[HSE06] L10 AuCu (P4/mmm), (101) surface, 15.5 Å film (remark: doubtful): electronic density of states near the Fermi level (within about 0.2 eV) = 0.245 states/eV per atom
[HSE06] Y3PtIn5 (P-62m), (10-10) surface, 12.8 Å film: electronic density of states near the Fermi level (within about 0.2 eV) = 0.393 states/eV per atom
[HISS] CoAl6Ge2(10-10) surface (P-62m, hexagonal), 5.7 Å thick: electronic density of states near the Fermi level (within about 0.2 eV) = 0.266 states/eV per atom
[r²SCAN+rVV10+SOC] Pd6Al5 (Immm), (001) surface, 6.4 Å film (remark: doubtful): electronic density of states near the Fermi level (within about 0.2 eV) = 0.388 states/eV per atom
[LDA] layered perovskite distrontium ruthenate(001) surface, 6.3 Å thick: electronic density of states near the Fermi level (within about 0.2 eV) = 0.489 states/eV per atom
[HSE06] Hf4TiC2N3 (Immm, orthorhombic): electronic density of states near the Fermi level (within about 0.2 eV) = 0.255 states/eV per atom
[LDA] BaAgGaGe2 (I-4m2), (100) surface, 4.6 Å film: electronic density of states near the Fermi level (within about 0.2 eV) = 0.520 states/eV per atom
[optPBE-vdW] Ti2Pt3Zn2 (R-3m, rhombohedral): electronic density of states near the Fermi level (within about 0.2 eV) = 0.582 states/eV per atom
[HSE06] LaCr2P2 (I4/mmm, tetragonal): electronic density of states near the Fermi level (within about 0.2 eV) = 0.377 states/eV per atom, spin polarisation of the electronic states near the Fermi level = -22.19 %, largest single-site spin moment (m_max) = 2.540 μB
[LDA] PdNi4, (110) film, about 8 Å thick ({210} on the underlying cubic axes), with Co for the outermost Ni: electronic density of states near the Fermi level (within about 0.2 eV) = 1.779 states/eV per atom, spin polarisation of the electronic states near the Fermi level = -78.15 %, largest single-site spin moment (m_max) = 1.990 μB
[HSEsol] Pd2AuCuSn4(10-10) surface (P-3m1, trigonal), 10.7 Å thick: electronic density of states near the Fermi level (within about 0.2 eV) = 0.414 states/eV per atom
[r2SCAN] ZrTa2Nb3(110) surface (P4/mmm, tetragonal), 4.7 Å thick (remark: doubtful): electronic density of states near the Fermi level (within about 0.2 eV) = 1.288 states/eV per atom